Relaxed structures from a DFT study of interstitial H near the interface of Al2O3 on In-terminated InP(001)

They can include metastable forms and reference structures, such as a clean host or a free molecule. Learned potentials proposed many of the starting structures, and made any amorphous part.

A periodic cell (Al58H3In56O98P48, charge +1), relaxed in HSE06:
263
Lattice="11.8136 0 0 0 11.8136 0 0.3338 0.4991 31.6408" pbc="T T T"
In 0.51 0.135 0.049
In 8.935 3.025 0.076
In 11.485 6.298 0.144
O 7.852 10.822 0.094
In 2.729 3.303 0.2
In 6.049 0.02 0.421
In 8.909 9.225 0.867
In 2.923 9.093 0.969
P 4.527 4.721 1.543
P 10.203 4.653 1.621
P 7.411 1.754 1.691
P 1.532 1.713 1.817
P 1.354 7.41 1.835
P 7.302 7.489 1.758
P 10.633 10.768 1.84
P 4.53 10.637 2.044
In 11.695 3.171 3.05
In 5.936 3.283 3.129
In 8.965 0.292 3.189
In 3.133 6.11 3.154
In 8.832 6.101 3.233
In 0.035 9.109 3.295
In 2.94 0.316 3.385
In 5.969 8.989 3.353
P 1.324 4.791 4.466
P 4.58 1.735 4.718
P 10.367 1.77 4.735
P 7.401 4.633 4.738
P 10.335 7.6 4.701
P 7.508 10.555 4.673
P 4.431 7.577 4.79
P 1.547 10.539 4.791
H 1.882 3.752 5.261
In 6.039 0.18 6.183
In 11.846 0.238 6.167
In 8.889 3.188 6.231
In 5.99 6.139 6.212
In 11.808 6.178 6.208
In 8.928 9.1 6.208
In 3.006 9.09 6.277
In 3.391 2.88 6.588
P 1.518 1.668 7.725
P 7.441 1.693 7.706
P 10.392 4.658 7.687
P 1.514 7.596 7.698
P 7.446 7.63 7.687
P 4.513 10.577 7.692
P 10.4 10.58 7.68
P 4.552 4.714 7.783
In 3.019 0.185 9.217
In 8.93 0.223 9.182
In 6.026 3.179 9.241
In 11.868 3.203 9.192
In 2.978 6.149 9.213
In 8.933 6.159 9.165
In 5.971 9.093 9.183
In 11.854 9.092 9.168
P 4.485 1.714 10.648
P 10.411 1.698 10.65
P 4.501 7.598 10.649
P 7.45 10.563 10.649
P 1.513 4.678 10.665
P 7.481 4.692 10.663
P 10.402 7.613 10.656
P 1.504 10.556 10.656
In 5.995 0.257 12.119
In 2.999 3.198 12.116
In 8.958 3.205 12.123
In 2.978 9.051 12.092
In 8.913 9.076 12.13
In 11.863 0.224 12.174
In 5.991 6.146 12.161
In 11.861 6.147 12.175
P 4.471 10.545 13.479
P 1.506 1.773 13.597
P 7.466 1.764 13.571
P 10.408 4.649 13.645
P 4.489 4.652 13.586
P 1.521 7.635 13.638
P 7.497 7.588 13.646
P 10.353 10.55 13.617
In 3.038 0.243 14.922
In 5.991 9.17 14.975
In 8.914 0.286 15.071
In 5.947 3.175 15.081
In 3.008 6.111 15.057
In 11.77 9.037 15.13
In 11.847 3.194 15.186
In 8.957 6.08 15.181
P 4.607 7.586 16.435
P 1.414 10.742 16.375
P 4.639 1.473 16.452
P 7.28 10.763 16.466
P 10.396 1.65 16.645
P 7.429 4.58 16.634
P 1.571 4.694 16.595
P 10.494 7.454 16.734
In 2.961 9.107 17.45
In 8.807 9.107 17.542
In 3.036 2.921 17.664
In 6.311 6.428 17.966
In 0.307 0.437 18.174
In 8.819 2.97 18.165
O 1.474 7.951 18.353
In 6.031 0.337 18.467
In 0.49 6.155 18.471
O 7.278 8.106 18.589
O 1.482 2.029 18.774
O 7.747 1.396 19.144
O 4.408 3.308 19.158
H 9.583 4.041 19.281
O 2.672 10.128 19.3
O 8.605 10.222 19.348
O 3.317 5.968 19.674
Al 1.293 8.993 19.745
O 4.296 0.67 19.75
O 5.619 10.252 19.799
O 0.652 4.582 19.907
Al 7.116 9.286 19.914
Al 4.544 4.81 20.005
O 6.015 5.818 19.954
O 11.403 9.339 19.996
O 11.494 11.784 20.082
Al 1.081 2.906 20.239
Al 10.071 10.645 20.325
Al 3.954 10.835 20.321
O 11.691 6.93 20.614
Al 4.341 2.219 20.746
Al 7.92 1.41 20.959
O 11.368 2.455 21.003
O 6.209 2.168 21.123
Al 3.028 6.785 21.149
O 2.229 8.313 21.093
O 2.554 2.917 21.225
O 9.483 0.436 21.331
Al 0.385 5.48 21.393
O 7.11 8.219 21.374
Al 6.148 6.701 21.529
Al 10.928 8.324 21.491
O 4.704 3.999 21.587
O 9.526 9.524 21.594
O 8.488 3.048 21.691
Al 11.327 0.786 21.793
O 3.141 10.635 21.978
Al 10.212 3.241 22.129
Al 6.648 3.66 22.122
O 2.049 5.628 22.134
O 4.487 6.884 22.131
O 7.259 11.951 22.142
O 4.232 1.152 22.338
O 10.865 4.874 22.397
O 1.194 0.891 22.542
O 6.867 5.426 22.542
Al 3.01 4.059 22.588
O 9.816 7.372 22.622
Al 2.118 9.242 22.617
Al 8.425 8.554 22.669
O 0.3 9.038 22.672
Al 5.905 1.06 22.811
Al 8.904 11.51 23.006
Al 2.808 12.118 22.989
O 10.8 11.449 23.197
O 10.918 2.286 23.445
O 6.447 2.662 23.569
Al 10.183 6.01 23.643
O 1.556 3.706 23.761
O 2.841 8.086 23.774
O 8.494 9.969 23.845
Al 0.974 2.023 23.947
O 4.089 4.732 23.869
Al 3.767 6.545 23.967
O 7.555 7.698 24.016
Al 11.725 10.207 23.965
O 8.766 1.098 24.161
Al 7.161 6.009 24.239
O 1.741 10.314 24.222
O 8.865 5.19 24.445
O 2.734 1.207 24.539
O 6.089 0.428 24.588
O 11.656 6.346 24.59
Al 7.265 1.729 24.797
Al 1.122 5.092 24.856
O 5.262 6.833 24.855
Al 10.221 1.64 25.104
Al 2.352 8.954 25.236
Al 8.126 8.953 25.279
O 12.006 1.429 25.411
Al 4.974 4.545 25.382
O 6.713 4.754 25.41
O 2.555 5.942 25.377
O 10.95 9.56 25.405
O 6.316 9.569 25.588
O 9.394 7.59 25.749
Al 8.444 4.13 25.895
Al 11.312 7.759 25.862
O 10.142 3.32 25.982
Al 5.365 8.162 26.038
Al 3.641 1.388 26.052
O 4.549 2.96 26.13
Al 6.037 11.245 26.061
O 7.762 2.496 26.243
O 3.684 8.742 26.349
O 0.985 4.282 26.445
O 1.197 8.307 26.372
O 9.682 0.473 26.503
O 4.529 11.821 26.749
O 8.549 9.725 26.886
Al 10.225 10.519 26.871
Al 0.707 0.974 26.988
O 4.445 5.321 27.002
Al 2.568 5.084 27.127
Al 11.364 3.589 27.234
O 11.047 6.535 27.191
Al 9.284 6.646 27.227
O 6.514 7.46 27.246
O 12.019 11.176 27.232
O 2.346 1.431 27.301
O 8.592 5.054 27.432
O 6.892 12.089 27.417
Al 8.376 1.299 27.594
Al 2.558 8.081 27.731
Al 4.757 3.646 27.884
O 11.509 1.998 28.048
O 1.89 6.422 28.1
Al 7.633 8.861 28.242
Al 5.503 6.328 28.252
O 3.018 3.791 28.363
O 10.782 9.427 28.409
Al 12.05 6.133 28.54
O 4.115 7.55 28.531
Al 5.344 12.182 28.526
O 4.841 2.084 28.631
O 6.103 4.632 28.633
O 6.079 9.687 28.645
O 8.81 7.476 28.653
O 8.508 2.69 28.766
O 11.636 4.432 28.815
O 1.97 9.526 28.84
Al 0.381 10.363 28.755
Al 3.024 1.922 28.924
Al 7.826 4.265 28.888
O 9.174 12.143 29.049
O 3.652 11.951 29.33
Al 10.64 1.21 29.406
Al 5.143 8.553 29.556
Al 9.988 8.401 29.659
O 11.456 7.112 29.798
O 8.463 9.547 29.753
O 6.065 7.084 29.934
Al 2.995 10.503 29.948
O 11.774 11.705 29.892
Al 7.996 11.206 29.971
O 6.404 12.04 30.021
O 1.713 2.152 30.149
Al 0.536 3.49 30.159
O 8.065 4.835 30.603
O 10.879 2.48 30.714
O 4.14 9.373 30.701
H 4.275 3.038 30.859
O 1.249 4.721 31.205
O 10.354 8.435 31.417
O 2.099 10.84 31.419
In 6.77 6.22 31.63

A periodic cell (Al58H3In56O98P48, charge +1), relaxed in HSE06:
263
Lattice="11.8136 0 0 0 11.8136 0 0.3338 0.4991 31.6408" pbc="T T T"
In 0.517 0.136 0.043
In 8.963 3.032 0.112
In 11.502 6.287 0.147
O 7.843 10.809 0.096
In 2.726 3.294 0.2
In 6.044 0.016 0.414
In 8.891 9.196 0.85
In 2.926 9.081 0.968
P 4.482 4.753 1.52
P 7.401 1.756 1.687
P 10.274 4.631 1.666
P 1.527 1.703 1.82
P 1.349 7.409 1.837
P 7.303 7.462 1.771
P 10.627 10.737 1.811
P 4.535 10.623 2.039
In 8.958 0.251 3.14
In 11.814 3.22 3.144
In 5.832 3.25 3.07
In 3.059 6.076 3.2
In 8.869 6.083 3.217
In 11.845 9.106 3.292
In 2.958 0.317 3.374
In 5.968 8.978 3.354
P 10.385 1.732 4.7
P 4.527 1.769 4.733
P 1.542 4.616 4.671
P 7.303 4.668 4.666
P 10.353 7.575 4.707
P 7.492 10.562 4.677
P 4.414 7.58 4.779
P 1.529 10.557 4.786
In 8.49 2.836 5.858
In 0.155 6.201 6.117
In 5.94 0.168 6.162
In 11.837 0.228 6.219
In 2.997 3.183 6.207
In 5.91 6.129 6.249
In 8.917 9.082 6.193
In 3 9.107 6.259
H 9.809 4.043 7.082
P 7.372 1.642 7.732
P 1.526 1.702 7.68
P 4.447 4.655 7.705
P 1.537 7.63 7.713
P 7.423 7.623 7.673
P 4.49 10.571 7.702
P 10.38 10.552 7.681
P 10.624 4.884 7.886
In 3.009 0.24 9.174
In 8.944 0.208 9.182
In 5.931 3.21 9.182
In 3.01 6.15 9.188
In 8.884 6.233 9.233
In 5.966 9.1 9.182
In 11.86 9.104 9.179
In 0.14 3.15 9.255
P 4.477 1.724 10.648
P 7.443 4.678 10.633
P 1.513 10.589 10.641
P 10.4 1.703 10.655
P 1.547 4.702 10.688
P 4.503 7.606 10.65
P 10.408 7.646 10.69
P 7.446 10.572 10.65
In 5.99 0.27 12.116
In 3.016 3.212 12.134
In 8.938 3.22 12.113
In 2.975 9.07 12.078
In 11.866 0.23 12.175
In 5.991 6.153 12.158
In 11.868 6.152 12.187
In 8.911 9.105 12.153
P 4.47 10.554 13.477
P 1.506 1.784 13.598
P 7.463 1.773 13.572
P 4.501 4.665 13.601
P 10.399 4.653 13.639
P 7.497 7.595 13.647
P 1.527 7.652 13.637
P 10.357 10.57 13.633
In 3.04 0.252 14.922
In 5.99 9.179 14.975
In 8.914 0.304 15.08
In 5.954 3.184 15.092
In 3.01 6.126 15.06
In 11.775 9.046 15.135
In 11.845 3.202 15.185
In 8.96 6.09 15.183
P 4.611 7.595 16.439
P 1.419 10.751 16.379
P 4.642 1.479 16.454
P 7.283 10.77 16.467
P 7.437 4.588 16.64
P 1.572 4.703 16.593
P 10.4 1.663 16.652
P 10.499 7.462 16.735
In 2.966 9.117 17.454
In 8.812 9.115 17.543
In 3.039 2.93 17.664
In 6.316 6.436 17.969
In 0.311 0.444 18.178
In 8.826 2.981 18.175
O 1.48 7.957 18.356
In 6.037 0.342 18.47
In 0.498 6.161 18.476
O 7.285 8.113 18.591
O 1.489 2.035 18.774
O 7.756 1.4 19.146
O 4.413 3.312 19.158
H 9.588 4.053 19.291
O 2.679 10.133 19.305
O 8.613 10.227 19.351
O 3.325 5.972 19.676
Al 1.301 8.998 19.749
O 4.303 0.673 19.752
O 5.627 10.256 19.803
O 0.661 4.586 19.91
Al 7.125 9.291 19.919
Al 4.552 4.813 20.007
O 6.023 5.822 19.957
O 11.411 9.342 20.001
O 11.502 11.788 20.085
Al 1.089 2.91 20.241
Al 10.079 10.648 20.329
Al 3.963 10.839 20.325
O 11.699 6.933 20.617
Al 4.349 2.222 20.747
Al 7.928 1.411 20.962
O 11.376 2.458 21.004
O 6.217 2.169 21.124
O 2.237 8.315 21.097
O 2.562 2.919 21.226
Al 3.036 6.788 21.152
O 9.492 0.438 21.334
Al 0.393 5.483 21.397
O 7.119 8.221 21.377
Al 6.157 6.703 21.532
Al 10.937 8.326 21.495
O 4.713 4 21.588
O 9.534 9.527 21.597
O 8.496 3.049 21.694
Al 11.335 0.79 21.799
O 3.151 10.636 21.981
Al 10.22 3.243 22.132
Al 6.656 3.661 22.124
O 2.058 5.63 22.137
O 4.496 6.886 22.134
O 7.267 11.951 22.142
O 4.24 1.153 22.339
O 10.874 4.875 22.401
O 1.203 0.891 22.545
O 6.876 5.427 22.544
Al 3.018 4.06 22.591
O 9.826 7.373 22.625
Al 2.127 9.243 22.621
Al 8.434 8.555 22.673
O 0.309 9.039 22.676
Al 5.913 1.06 22.811
Al 8.913 11.509 23.009
Al 2.817 12.119 22.992
O 10.809 11.449 23.201
O 10.928 2.283 23.444
O 6.455 2.662 23.57
Al 10.193 6.012 23.648
O 1.565 3.707 23.764
O 2.851 8.086 23.778
O 8.503 9.969 23.849
O 4.099 4.732 23.87
Al 0.985 2.023 23.951
Al 3.777 6.546 23.97
O 7.564 7.697 24.019
Al 11.735 10.207 23.969
O 8.774 1.098 24.162
Al 7.172 6.008 24.242
O 1.751 10.315 24.225
O 8.874 5.189 24.448
O 2.742 1.209 24.541
O 6.096 0.427 24.587
O 11.668 6.346 24.593
Al 7.272 1.728 24.798
Al 1.133 5.091 24.861
O 5.272 6.832 24.859
Al 10.231 1.638 25.104
Al 2.363 8.956 25.239
Al 8.136 8.952 25.284
O 12.015 1.429 25.414
Al 4.984 4.546 25.384
O 6.724 4.752 25.412
O 2.568 5.939 25.381
O 10.961 9.559 25.408
O 6.326 9.568 25.592
O 9.406 7.587 25.749
Al 8.453 4.128 25.897
Al 11.324 7.759 25.865
O 10.152 3.318 25.98
Al 5.376 8.16 26.043
Al 3.648 1.39 26.055
O 4.558 2.96 26.131
Al 6.043 11.244 26.058
O 7.77 2.494 26.244
O 0.995 4.281 26.449
O 1.209 8.307 26.374
O 3.696 8.743 26.352
O 9.692 0.469 26.502
O 4.535 11.82 26.748
O 8.561 9.72 26.891
Al 10.235 10.517 26.875
Al 0.715 0.975 26.993
O 4.461 5.319 27.007
Al 2.581 5.082 27.131
Al 11.371 3.589 27.234
O 11.06 6.535 27.193
Al 9.297 6.641 27.227
O 6.53 7.457 27.247
O 12.028 11.175 27.234
O 2.354 1.433 27.304
O 8.607 5.049 27.436
O 6.899 12.086 27.413
Al 8.385 1.293 27.592
Al 2.57 8.081 27.734
Al 4.772 3.645 27.886
O 11.514 1.998 28.05
O 1.905 6.421 28.101
Al 7.649 8.854 28.248
Al 5.521 6.325 28.255
O 3.033 3.791 28.367
O 10.794 9.425 28.415
Al 12.065 6.132 28.541
O 4.131 7.55 28.53
Al 5.352 12.183 28.523
O 4.852 2.083 28.63
O 6.122 4.627 28.638
O 8.825 7.469 28.655
O 6.1 9.682 28.655
O 8.533 2.683 28.761
O 11.641 4.433 28.814
O 1.981 9.527 28.841
Al 0.39 10.365 28.759
Al 3.035 1.923 28.927
Al 7.847 4.257 28.898
O 9.177 12.133 29.048
O 3.661 11.951 29.331
Al 10.635 1.215 29.407
Al 5.156 8.55 29.56
Al 10.005 8.39 29.661
O 11.481 7.115 29.799
O 8.479 9.539 29.762
O 6.08 7.08 29.935
Al 3.006 10.503 29.95
O 11.776 11.71 29.891
Al 7.998 11.197 29.97
O 6.411 12.039 30.015
O 1.72 2.154 30.148
Al 0.538 3.488 30.157
O 8.085 4.823 30.618
O 10.883 2.481 30.717
O 4.149 9.37 30.701
H 4.273 2.994 30.88
O 1.25 4.721 31.199
O 10.344 8.395 31.424
O 2.106 10.838 31.418
In 6.767 6.203 31.632

A periodic cell (Al58H3In56O98P48, net moment 1 μB), relaxed in HSE06:
263
Lattice="11.8136 0 0 0 11.8136 0 0.3338 0.4991 31.6408" pbc="T T T"
In 0.53 0.126 0.055
In 8.979 3.042 0.12
O 7.873 10.811 0.099
In 2.771 3.336 0.223
In 11.484 6.323 0.166
In 6.065 0.009 0.425
In 8.922 9.219 0.91
In 2.926 9.057 0.985
P 4.567 4.769 1.513
P 7.415 1.761 1.683
P 10.258 4.657 1.669
P 1.561 1.714 1.802
P 7.309 7.484 1.771
P 1.335 7.397 1.874
P 10.639 10.782 1.851
P 4.534 10.621 2.035
In 11.747 3.139 3.094
In 5.918 3.289 3.112
In 8.936 0.281 3.198
In 3.091 6.02 3.206
In 8.839 6.101 3.256
In 0.046 9.134 3.315
In 2.976 0.333 3.384
In 5.966 8.981 3.369
P 4.556 1.795 4.719
P 10.327 1.751 4.729
P 7.378 4.65 4.739
P 10.333 7.628 4.711
P 7.47 10.58 4.694
P 4.405 7.585 4.791
P 1.548 10.579 4.798
P 1.207 4.362 4.998
H 0.361 3.558 5.844
In 5.997 0.251 6.179
In 11.839 0.274 6.194
In 8.884 3.219 6.224
In 5.952 6.152 6.225
In 8.906 9.124 6.212
In 3.089 3.159 6.276
In 11.795 6.247 6.26
In 3.011 9.125 6.271
P 1.535 1.704 7.707
P 7.435 1.722 7.705
P 4.493 4.692 7.726
P 10.35 4.705 7.715
P 7.425 7.647 7.689
P 1.52 7.653 7.724
P 4.507 10.613 7.695
P 10.384 10.595 7.686
In 2.997 0.234 9.185
In 8.914 0.246 9.175
In 5.962 3.198 9.186
In 11.858 3.208 9.154
In 2.991 6.153 9.179
In 8.885 6.174 9.184
In 5.954 9.117 9.172
In 11.839 9.126 9.182
P 4.469 1.731 10.647
P 10.398 1.722 10.645
P 1.5 4.697 10.643
P 4.487 7.615 10.644
P 7.438 10.581 10.649
P 7.427 4.693 10.657
P 10.383 7.63 10.659
P 1.501 10.59 10.658
In 5.98 0.277 12.106
In 2.981 3.22 12.094
In 8.932 3.225 12.099
In 2.964 9.069 12.076
In 8.901 9.095 12.125
In 11.85 0.247 12.161
In 5.97 6.163 12.153
In 11.853 6.158 12.154
P 4.461 10.557 13.475
P 1.498 1.791 13.593
P 7.457 1.776 13.568
P 4.471 4.665 13.585
P 10.394 4.66 13.632
P 1.511 7.647 13.63
P 7.487 7.6 13.644
P 10.344 10.568 13.617
In 3.03 0.257 14.91
In 2.995 6.124 15.05
In 5.98 9.182 14.965
In 8.905 0.303 15.064
In 5.937 3.188 15.067
In 11.763 9.049 15.116
In 11.837 3.209 15.171
In 8.95 6.091 15.168
P 4.636 1.482 16.446
P 4.603 7.593 16.431
P 1.409 10.75 16.371
P 7.276 10.77 16.464
P 10.393 1.663 16.641
P 7.422 4.587 16.628
P 1.562 4.702 16.593
P 10.492 7.461 16.727
In 2.957 9.116 17.439
In 8.805 9.113 17.531
In 3.036 2.932 17.655
In 6.307 6.435 17.959
In 0.303 0.448 18.164
In 8.816 2.982 18.157
O 1.483 7.949 18.355
In 6.036 0.342 18.453
In 0.481 6.161 18.464
O 7.283 8.106 18.587
O 1.491 2.029 18.771
O 7.756 1.396 19.139
O 4.413 3.303 19.155
H 9.575 4.048 19.282
O 2.685 10.124 19.3
O 8.618 10.218 19.347
O 4.309 0.664 19.748
O 3.335 5.965 19.673
Al 1.31 8.992 19.745
O 5.63 10.245 19.806
O 0.664 4.581 19.904
Al 7.128 9.284 19.913
Al 4.559 4.804 20.002
O 6.03 5.813 19.952
O 11.422 9.337 20.003
O 11.505 11.783 20.076
Al 1.093 2.906 20.235
Al 10.085 10.639 20.322
Al 3.969 10.829 20.319
O 11.698 6.925 20.613
Al 4.352 2.214 20.741
Al 7.933 1.404 20.953
O 11.381 2.451 21.001
O 6.221 2.163 21.119
Al 3.042 6.779 21.148
O 2.242 8.306 21.095
O 2.565 2.912 21.223
O 9.496 0.43 21.328
Al 0.397 5.476 21.391
O 7.125 8.211 21.372
Al 6.161 6.694 21.526
Al 10.944 8.32 21.492
O 4.716 3.993 21.585
O 9.539 9.518 21.591
O 8.502 3.041 21.69
Al 11.341 0.782 21.79
O 3.156 10.627 21.978
Al 10.226 3.235 22.13
Al 6.661 3.652 22.12
O 2.062 5.622 22.132
O 4.501 6.878 22.131
O 7.272 11.943 22.134
O 4.245 1.145 22.334
O 10.879 4.868 22.398
O 1.21 0.883 22.54
O 6.879 5.419 22.539
Al 3.023 4.053 22.587
O 9.834 7.366 22.623
Al 2.133 9.234 22.619
Al 8.441 8.545 22.667
O 0.315 9.029 22.675
Al 5.919 1.051 22.805
Al 8.92 11.5 23.001
Al 2.823 12.111 22.988
O 10.816 11.437 23.189
O 10.935 2.275 23.441
O 6.461 2.651 23.564
Al 10.198 6.005 23.647
O 1.571 3.698 23.761
O 2.856 8.078 23.775
O 8.509 9.96 23.841
Al 0.992 2.013 23.948
O 4.105 4.723 23.868
Al 3.782 6.537 23.972
O 7.573 7.687 24.012
Al 11.74 10.199 23.967
O 8.783 1.088 24.152
Al 7.173 6 24.238
O 1.757 10.306 24.222
O 8.878 5.178 24.437
O 2.75 1.2 24.537
O 6.105 0.414 24.578
O 11.674 6.334 24.592
Al 7.281 1.716 24.789
Al 1.14 5.08 24.863
O 5.28 6.828 24.851
Al 10.238 1.629 25.102
Al 2.368 8.947 25.238
Al 8.142 8.942 25.277
O 12.023 1.41 25.407
Al 4.99 4.528 25.383
O 6.729 4.742 25.405
O 2.573 5.932 25.379
O 10.967 9.55 25.405
O 6.331 9.558 25.576
O 9.416 7.575 25.741
Al 8.464 4.119 25.889
Al 11.331 7.749 25.866
O 10.165 3.312 25.973
Al 5.38 8.154 26.04
Al 3.655 1.375 26.056
O 4.569 2.944 26.126
Al 6.05 11.232 26.054
O 7.784 2.484 26.229
O 3.7 8.733 26.349
O 1.004 4.268 26.447
O 1.215 8.297 26.371
O 9.697 0.456 26.491
O 4.541 11.803 26.739
O 8.563 9.712 26.879
Al 10.241 10.508 26.876
Al 0.721 0.964 26.991
O 4.468 5.305 27.001
Al 2.587 5.071 27.137
Al 11.379 3.582 27.238
O 11.067 6.53 27.199
Al 9.304 6.639 27.227
O 6.538 7.447 27.231
O 12.036 11.164 27.233
O 2.362 1.419 27.302
O 8.618 5.045 27.421
O 6.908 12.077 27.403
Al 8.396 1.28 27.585
Al 2.574 8.07 27.735
Al 4.783 3.628 27.885
O 11.515 1.986 28.039
O 1.903 6.412 28.102
Al 5.535 6.314 28.249
Al 7.636 8.854 28.237
O 3.045 3.778 28.36
O 10.793 9.424 28.412
O 4.134 7.529 28.524
Al 5.363 12.154 28.528
O 4.859 2.059 28.62
O 6.136 4.613 28.626
Al 12.064 6.127 28.558
O 8.823 7.471 28.646
O 6.068 9.675 28.615
O 8.543 2.672 28.736
O 11.659 4.422 28.817
O 1.983 9.513 28.841
Al 0.394 10.358 28.763
Al 3.043 1.907 28.931
Al 7.866 4.246 28.883
O 9.196 12.129 29.043
O 3.67 11.928 29.33
Al 10.653 1.214 29.413
Al 5.155 8.539 29.552
Al 9.989 8.401 29.662
O 8.458 9.541 29.736
O 11.464 7.111 29.809
O 6.106 7.082 29.908
O 11.785 11.701 29.894
Al 3.01 10.484 29.959
Al 8.024 11.202 29.981
O 6.427 12.021 30.017
O 1.717 2.131 30.131
Al 0.563 3.484 30.171
O 8.139 4.823 30.578
O 10.896 2.483 30.716
O 4.149 9.344 30.704
H 4.254 3.006 30.849
O 1.28 4.72 31.198
O 10.344 8.439 31.417
O 2.107 10.815 31.423
In 6.813 6.195 31.606
